DFT results

| compound | space group | system | functional | remark | result |
|---|---|---|---|---|---|
| cubic SnRbCsCl6 | F-43m | - | HSE06@PBE | - | calculated band gap 3.93 eV |
| orthorhombic Al2B2N2SbAs | Pmm2 | - | PBE+D3(BJ) | - | density 3.808 g/cm³; mean distance to the nearest neighbour 1.917 Å; mean distance from As to its 3 nearest neighbours 1.869 Å; mean distance from Sb to its 3 nearest neighbours 2.016 Å |
| tetragonal Ni2RuSi6 (100) surface | I4/mmm | 3.9 Å slab | r2SCAN | - | density of states within about 0.2 eV of the Fermi level 0.402 states/eV per atom |
| rhombohedral GaInTe2 | R-3m | - | LDA (VWN) | - | calculated band gap 0.00 eV |
| GeSi2N4 | P21/m | - | GLLB-SC | - | calculated smallest direct gap 5.579 eV |
| BN | - | sheet | PBE | - | electron affinity 1.16 eV |
| Cu2TeSe | P-6m2 | (11-20) surface, 6.1 Å film | PBEsol | - | work function 5.13 eV |
| rhombohedral InScGe2Sb2Te8 | R3m | - | rev-vdW-DF2 | - | energy of formation -0.33 eV/atom |
| rhombohedral Al2PAs | R3m | - | PBEsol | without LO-TO splitting | top optical phonon 417 cm-1 |
| trigonal VS2 | P-3m1 | sheet, thickness of 3 layers | LDA | - | work function 5.77 eV |
| hexagonal Y2Ca2CAs2 | P-6m2 | substitutional selenium on the arsenic site (SeAs), 25% Se substitution | r2SCAN | - | lattice constant a 4.170 Å; lattice constant c 12.06 Å; mean distance from the doped site to its 6 nearest neighbours 3.027 Å; change in volume per atom 0.056 % |
| trigonal NaYOS (11-20) surface | P3m1 | 6.4 Å slab | PBEsol | - | mean distance to the nearest neighbour 2.183 Å; distance between the film's outermost nuclei 4.468 Å; shortest distance between two atoms 1.892 Å |
| CaCuP | P63/mmc | Pb substituting for Cu, 1 in 8 | optB88-vdW | doubtful | density of states within about 0.4 eV of the Fermi level 0.202 states/eV per atom |
| cubic Ga4As3P | P-43m | - | SCAN | - | volume 22.1 Å³/atom |
| WS2 | - | sheet | SCAN | - | ionization energy 5.93 eV |
| Sb2Se3 | - | substitutional iodine on the selenium site (ISe) (site 1 of 3) in a sheet, 16.7% I substitution | HSE06 | doubtful | electron affinity 4.08 eV |